{"compound": "AgGa2Br8", "space_group": "C2/m", "method": "r²SCAN+rVV10 shifted to the HSE06 gap", "RI (long-wavelength limit)": 2.16, "high-frequency dielectric constant ε∞": 4.65, "n(589 nm)": 2.07, "long-wavelength birefringence": 0.465, "birefringence at 589 nm": 0.495, "direct absorption edge (α = 1 μm⁻¹) [eV]": 1.20}